Formula; Space group; Theory; Remark; Energy of mixing from GaBiTe2 and GaBiSe2 in the R-3m structure [meV/atom]
GaBiTeSe; Cm, monoclinic; optB86b-vdW; doubtful: it includes the strain energy of another functional's geometry; 14.39